Simulation summary

Calculations on CoNiTe$_2$ in No. 164 (-1% [0001] uniaxial strain) with DFT (PBE) yield a mean density of states in a window of roughly ±0.2 eV centred on E$_F$ of 0.776 states/eV per atom, a ⟨v$_F$⟩ of 3.387 10⁵ m/s, an energy difference ΔE with respect to the unstrained lattice of 0.652 meV per atom and a uniaxial stress (+ tensile, − compressive) of -1.233 GPa.
Calculations on Nb$_4$TaN$_5$ in No. 12 with r2SCAN meta-GGA yield a mean density of states in a window of roughly ±0.2 eV centred on E$_F$ of 0.369 states/eV per atom.
Calculations on NbW$_2$ in No. 164 with PBEsol+SOC yield a mean density of states in a window of roughly ±0.2 eV centred on E$_F$ of 0.795 states/eV per atom and a ⟨v$_F$⟩ of 5.387 10⁵ m/s.
With PW91, we obtain for MoAg in No. 221 a mean density of states in a window of roughly ±0.2 eV centred on E$_F$ of 1.330 states/eV per atom.
Calculations on MgSn$_2$ZnO$_4$ in No. 47 (at the lattice parameters of MgCu$_2$ZnO$_4$) with r2SCAN+rVV10 yield a mean density of states in a window of roughly ±0.2 eV centred on E$_F$ of 0.295 states/eV per atom.
With rVV10, we obtain for Pd$_2$SnGe in No. 31 a mean density of states in a window of roughly ±0.2 eV centred on E$_F$ of 0.285 states/eV per atom.
Calculations on TiWGe$_2$ in No. 25 with WC yield a mean density of states in a window of roughly ±0.2 eV centred on E$_F$ of 0.409 states/eV per atom and a ⟨v$_F$⟩ of 5.795 10⁵ m/s.
Calculations on CoO in No. 194 with DFT (PBE) yield a mean density of states in a window of roughly ±0.2 eV centred on E$_F$ of 1.176 states/eV per atom, a ⟨v$_F$⟩ of 1.560 10⁵ m/s and a maximum atom-resolved spin moment of 2.303 Bohr magnetons. Measurements on CoO (rock salt, Fm-3m) find an ordered moment of 3.8 μB (for Co).
Calculations on AuScSTe in No. 160 with optB86b-vdW (remark: doubtful) yield a mean density of states in a window of roughly ±0.2 eV centred on E$_F$ of 0.051 states/eV per atom.
Calculations on fluorite-type PtAl$_2$ with DFT (PBE) yield a mean density of states in a window of roughly ±0.2 eV centred on E$_F$ of 0.398 states/eV per atom and a ⟨v$_F$⟩ of 9.893 10⁵ m/s.
With DFT (PBE), we obtain for ZrVSi$_2$ in No. 47 (at the lattice parameters of TiVSi$_2$) a mean density of states in a window of roughly ±0.2 eV centred on E$_F$ of 0.656 states/eV per atom, a ⟨v$_F$⟩ of 4.074 10⁵ m/s, a VRH shear modulus G of 80.34 GPa, a Young's modulus (Voigt–Reuss–Hill average) of 214.0 GPa, a ν$_{VRH}$ of 0.332 and a v$_L$ (polycrystal) of 7.308 km s⁻¹.
With PW91, we obtain for HfZrNiP in No. 11 a mean density of states in a window of roughly ±0.2 eV centred on E$_F$ of 0.725 states/eV per atom.
Calculations on Li2PbNP in P4/mmm with RPBE+D3 yield a mean density of states in a window of roughly ±0.2 eV centred on E$_F$ of 0.509 states/eV per atom.
With DFT-LDA, we obtain for Sn$_4$C$_3$Ge in No. 156 (at 8 gigapascals) a mean density of states in a window of roughly ±0.2 eV centred on E$_F$ of 0.229 states/eV per atom.
Calculations on trigonal AuCrS2 in #164 with r2SCAN meta-GGA (remark: doubtful) yield a mean density of states in a window of roughly ±0.2 eV centred on E$_F$ of 0.080 states/eV per atom and a spin polarization near the Fermi level of 62.82 %.
With optB88-vdW, we obtain for TaPtS4 in P2/m (at 1.5 GPa) a mean density of states in a window of roughly ±0.2 eV centred on E$_F$ of 0.574 states/eV per atom.